- Br transfer to the surface (Al(CH3)3Br* → Al(CH3)3* + Br*) on the Al-terminated Al3Ta(110) slab with a preadsorbed C layer of 8.6 atoms nm⁻², cell cross-section 1.4 nm^2: r2SCAN+rVV10//rev-vdW-DF2 (remark: the same calculation in rev-vdW-DF2 missed its lab check on clean surfaces' barriers; the layer has a lower arrangement that the search missed; the surface itself rearranges; counts from the reactant's rearranged layer; may include a further rebuilding of the surface; the clean surface's value is doubtful) transition-state destabilisation relative to the clean surface, both energies referenced to the gas (positive = less stable) -0.69 eV
- conversion of adsorbed AlH2 and adsorbed NiCl2 into adsorbed AlH2Cl and adsorbed NiCl on Al-terminated NiAl(100): RPBE//rev-vdW-DF2 Ea relative to separately adsorbed reactants 0.54 eV
- MgZnO2 (Pmc21) with 12.5% of the Zn sites occupied by Sn (2.6×10²¹ cm⁻³), long-range-ordered alloy, regularly spaced neutral dopants, constrained to the pristine r2SCAN cell, no SO coupling: LAK on r2SCAN geometries (remark: not checked against measurements; the host is distorted throughout the cell) CB velocity ratio (doped/undoped, corrected for zone folding, at the EF expected for 1 e⁻ per dopant) 0.78, spectral weight retained by the unfolded CB at the energy that one electron per dopant would fill it to 74 %, Sn-projected weight of the conduction band at the EF expected for one electron per dopant 10 %, projected weight of the undoped conduction band on the atom to be replaced, at the level one electron per dopant would reach 4.0 %
- InP (F-43m), Fe on In's site at the P core of the 30° Shockley partial, Burgers vector 1/6⟨112⟩, line along ⟨110⟩, glide plane (111), core structure: glide set, with its core atoms paired along the line, one defect per 16.7 Å of line: r²SCAN (remark: this method missed its lab check in Si) binding energy to the dislocation in charge state 0 (positive = attractive) 0.17 eV
- Pt(001)/PbTiO3(001)/SrRuO3(001) capacitor, listed top to bottom, with SrO-ended SrRuO3 and tetragonal P4mm PbTiO3, in short circuit, 17 cation planes thick, ending in TiO2, cubic perovskite SrRuO3 and fcc Pt strained to fit the film, abrupt single-domain model, polarized away from the top interface, at the interface that the polarization points away from: r2SCAN+rVV10 (remark: not checked against measurements) number of contacts from film O to electrode Pt, normalized by interface area 13.3 per nm², shortest O(film)–Pt(electrode) distance 2.09 angstrom, interatomic distance averaged over O(film)···Pt(electrode) contacts 2.09 angstrom, number of contacts from film Ti to electrode Pt, normalized by interface area 26.6 per nm², shortest Ti(film)–Pt(electrode) distance 3.02 angstrom, interatomic distance averaged over Ti(film)···Pt(electrode) contacts 3.02 angstrom
- CuAu-ordered GaAlAs2 (P-4m2), Br on As's site, an ordered alloy: r2SCAN with HSE06 band edges highest stable charge state 2 e, q_min (lowest stable charge state) 0.00 e
- amorphous multicomponent oxide with In, Ga and Zn cations in a mole ratio of 3:2:1, Ga atom (neighbours O at 1.85, 1.85, 1.86 and 1.89 Å; nearest metal Ga at 3.21 Å; 2.63 Å from the defect) at interstitial H (charge +1; as a hydroxyl; nearest metals Zn at 2.4 Å, In at 2.5 Å, Zn at 2.5 Å, Ga at 2.6 Å and Zn at 2.7 Å): LAK ΔSCF on r2SCAN geometries (remark: not checked against measurements; a learned potential made the glass; without the cell's charged background, about 0.2 eV higher per unit of positive charge) Ga 2p XPS binding energy shift vs. the mean over Ga atoms in the defect-free film 0.25 eV
- α-cristobalite SiO2(101) with 4.9 single silanols per nm², band of the symmetric Ge-O stretch of OH bonded to Ge (one mode per cell) at the reacting site before the step Ge-O-H* + HfCl4 → Ge-O-HfCl3* + HCl (earlier: GeCl4 binds at O-H and loses Cl as HCl, then H2O replaces the grafted group's Cl with OH, releasing HCl (three times)), 1.6 nm² cell: r2SCAN+rVV10 (remark: less sure, as it couples to atoms that were held) portion of the band attributable to the stated motion 79 %
- CHC(C)OH adsorbed on Ir(100): rev-vdW-DF2 (remark: this method missed its lab check) energy of formation from CH4(g), H2O(g) and H2(g) 2.98 eV
- hydroxylated α-Al2O3(1-102) surface with 4.1 terminal and 4.1 bridging OH groups per nm², O atom (in C5H7O2; bonded to C, and to Al of the surface; accepting an H bond from O; O-C 1.28 Å, O-surface Al 1.99 Å) of reacted acetylacetone (enol) (split into C5H7O2 (on Al) and H (on O)), at a coverage of 0.82/nm²: PBEsol ΔSCF on r2SCAN+rVV10 geometries (remark: other products may be lower) O 1s BE (vs. E_vac of the adsorbate-free surface, one-point calibration to experiment) 537.30 eV, ΔBE(O 1s) vs. the substrate peak 1.44 eV
- an SnS-type monolayer of SiGeSe2 (Si and Se above, Ge and Se below), uniform polarization reversal at fixed lattice, s is the path length over all atoms: r2SCAN+rVV10 (remark: not checked against measurements) ferroelectric displacement of the metal ions along armchair at s = 2 Å -0.42 angstrom, ferroelectric displacement of the metal ions along armchair at s = 2.27 Å -0.57 angstrom, ferroelectric displacement of the metal ions along armchair at s = 2.51 Å -0.68 angstrom
- initially bare Ge(100), with buckled dimers (p(2×2)), then modified (added HCl: 1.6 per nm²), recoil ejection of Cl from the surface, kick along the outward normal to the Cl atom, which has 1 Cl-Ge bond to the surface and is outermost, 1.28 nm² cell at 0 K, one trajectory after a recoil of 4.036 eV: r2SCAN molecular dynamics ΔE_pot at 13.11 fs 0.91 eV, ΔE_pot at 24.1 fs 1.70 eV, ΔE_pot at 41.7 fs 2.49 eV, ΔE_pot at 61.5 fs 2.96 eV, ΔE_pot at 85.7 fs 3.23 eV